Simulation summary

According to GFN1-xTB (tight binding), anatase TiO2 (+1% strain applied along the [110] axis) has an E_strain of 0.590 meV per atom and a uniaxial stress (tension positive) of 1.852 GPa.

At the DFT (PBEsol) level, InAl3Sb4 (I-42m) (+2% biaxial strain in the (100) plane, other dimensions held) shows an E_strain of 8.261 meV per atom and an average in-plane stress (tensile positive) of 2.085 GPa.